DFT results

We ran r²SCAN+rVV10 on the band of the umbrella of SnH3 bonded to Si (one mode per cell) at the reacting site after the step SnH4(g) → SnH3* + H* (at an adatom and the nearest rest atom (bare Si and bare Si)) on clean Si(111)-2×2 with adatoms (1.5 nm² cell) (remark: not checked against measurements; this method's intensities are noisy on Si and Ge, and weak ones by twofold or more; the product may have lower forms) and found that its surface-normal component of the infrared intensity per cell is 100 km/mol.

We ran DFT-r2SCAN on Ge(C) in TaC (No. 225) and found that its QTAIM atomic charge q(Ge) is -1.18 e, its atomic magnetic moment of germanium is 0.0 μB, its trace of the relaxation volume tensor is 12.8 Å3 and its minimum Ge-Ta distance is 2.43 Å.

When molybdenum thermal ALD on Mo(110), precursor MoF6, second reactant NH3, third reactant H2 (doses: 10 Pa for 2 s then 100 Pa for 10 s then 100 Pa for 10 s, with 5 s purges) is calculated with a mean-field microkinetic model on rev-vdW-DF2 (worse than guessing on published processes) (remark: this model missed its lab check; by-products leave only because the model's crowding weakens their binding; self-limited growth, with solid Mo2N favoured), the net growth per cycle (GPC) of Mo at 400 °C is 2.4 atoms/nm².

We ran r²SCAN-D4//PBE0-D3(BJ) on the gas-phase reaction [Be(OEt)2]2 → 2 Be(OEt)2 (remark: not checked against measurements) and found that its enthalpy change of dissociation at 298 K is 238.7 kJ mol⁻¹.